First-principles data

Q: What does rev-vdW-DF2 give for the reaction MoF₆* + H* → MoF₅* + HF* on Mo(110) precovered with 10.7 H per nm² (1.12 nm² cell)?
A: The dTS(Mo-F), breaking bond is 2.17 Å, the transition-state F–H distance for the bond being formed is 1.22 Å, the absolute value of the transition-state imaginary frequency, frozen slab is 1098 cm^-1, the net Bader charge of the adsorbate at the transition state is -1.62 e and the ZPVE correction to the forward barrier height is -0.06 eV.